Simulation summary

GaIn3N4 (Pmn21); PET-OMAD-S (machine-learned potential); lowest optical phonon at the zone centre (negative if imaginary): 81.63 cm⁻¹
SrLaAuSTe2 (Cmcm), -1.6% biaxial strain in the (001) plane; DFT-PBEsol; lowest optical phonon at the zone centre (negative if imaginary): 34.76 cm⁻¹
CsCl-type CoGa, +3% biaxial strain in the (111) plane, other dimensions held; MACE-MPA-0 (machine-learned potential); lowest optical phonon at the zone centre (negative if imaginary): 162.3 cm⁻¹
Zr2Ag3 (P4/nmm), -2% biaxial strain in the (100) plane; DFT-r2SCAN; lowest optical phonon at the zone centre (negative if imaginary): 52.10 cm⁻¹
Zn4S3Se (Amm2); DFT-r2SCAN; lowest optical phonon at the zone centre (negative if imaginary): 63.01 cm⁻¹; mean lattice thermal conductivity at 300 K: 19.89 W/(m K); mean lattice thermal conductivity at 300 K with a single isotope of each element: 20.94 W/(m K)
Zr3TaV4Ge4 (I4mm); PET-MAD-S 1.6 (machine-learned potential); lowest optical phonon at the zone centre (negative if imaginary): 87.35 cm⁻¹
Sb2SnSe5 (P1), -0.8% biaxial strain in the (001) plane; r²SCAN+D3(BJ); lowest optical phonon at the zone centre (negative if imaginary): 36.94 cm⁻¹
Ba2InO4 (I4/mmm); DFT-PBEsol; lowest optical phonon at the zone centre (negative if imaginary): 75.61 cm⁻¹
CaAl2B2O7 (R32), at 2 GPa; DFT-r2SCAN; lowest optical phonon at the zone centre (negative if imaginary): -31.74 cm⁻¹; mean electronic relative permittivity: 2.405; long-wavelength refractive index (mean over directions): 1.551; birefringence (extraordinary less ordinary index): -0.069
Heusler FeCo2Ge, +1.2% uniaxial strain along [110]; DFT-PBEsol; lowest optical phonon at the zone centre (negative if imaginary): 199.9 cm⁻¹
Ga7As2Sb5 (R3m); DFT-PBEsol; lowest optical phonon at the zone centre (negative if imaginary): 27.21 cm⁻¹; mean lattice thermal conductivity at 300 K: 16.25 W/(m K); lattice thermal conductivity across the c axis at 300 K: 17.34 W/(m K); lattice thermal conductivity along the c axis at 300 K: 14.05 W/(m K); mean lattice thermal conductivity at 300 K with a single isotope of each element: 16.52 W/(m K)
TaMnCoAl (F-43m); DFT-r2SCAN; lowest optical phonon at the zone centre (negative if imaginary): 214.4 cm⁻¹; mean lattice thermal conductivity at 300 K: 26.75 W/(m K); mean lattice thermal conductivity at 300 K with a single isotope of each element: 26.75 W/(m K)
Ti3Zn2Ga (P4/mmm), -1.5% biaxial strain in the (001) plane; HISS; lowest optical phonon at the zone centre (negative if imaginary): 104.8 cm⁻¹
TaPt (Cmcm), +1.5% biaxial strain in the (010) plane; PET-OMAD-S (machine-learned potential); lowest optical phonon at the zone centre (negative if imaginary): 78.44 cm⁻¹
CuBiW2O8 (P1), -0.5% biaxial strain in the (001) plane; DFT-PBEsol; lowest optical phonon at the zone centre (negative if imaginary): 18.09 cm⁻¹
SrScSb (I4/mmm); DFT-r2SCAN; lowest optical phonon at the zone centre (negative if imaginary): 73.27 cm⁻¹
W2GaP (P4mm), on the lattice of W2SiP; DFT-r2SCAN; lowest optical phonon at the zone centre (negative if imaginary): 141.9 cm⁻¹
Li2LaGaO4 (I-42m); HSEsol; lowest optical phonon at the zone centre (negative if imaginary): 173.1 cm⁻¹
In4Ga2P5As (P3m1); DFT-PBEsol; lowest optical phonon at the zone centre (negative if imaginary): 33.48 cm⁻¹; mean lattice thermal conductivity at 300 K: 20.53 W/(m K); lattice thermal conductivity across the c axis at 300 K: 23.29 W/(m K); mean lattice thermal conductivity at 300 K with a single isotope of each element: 20.74 W/(m K)
ZnO (P3m1), -1.2% biaxial strain in the (0001) plane; DFT-HSE06; lowest optical phonon at the zone centre (negative if imaginary): 58.62 cm⁻¹
Rh2CdHg3 (Cmmm), +1.5% uniaxial strain along [010]; PET-OMat-S (machine-learned potential); lowest optical phonon at the zone centre (negative if imaginary): 51.40 cm⁻¹
ScNbW4 (F-43m); PET-OMAD-S (machine-learned potential); lowest optical phonon at the zone centre (negative if imaginary): 133.4 cm⁻¹
YAl3N4 (Pmm2); DFT-r2SCAN; lowest optical phonon at the zone centre (negative if imaginary): 155.7 cm⁻¹; mean electronic relative permittivity: 5.166; long-wavelength refractive index (mean over directions): 2.273
LuScCu2O2Te2 (P4mm), on the lattice of LuScCu2O2Se2; DFT-r2SCAN; lowest optical phonon at the zone centre (negative if imaginary): 75.93 cm⁻¹